## Na₄MgTe₂BrCl [I4mm, no. 107]
PET-MAD-S 1.6 (machine-learned potential) results
remark: doubtful: the cell and its end members may not have kept one structure
energy of mixing from Na4MgTe2Cl2 and Na4MgTe2Br2 in the I4/mmm structure: -1.361 meV/atom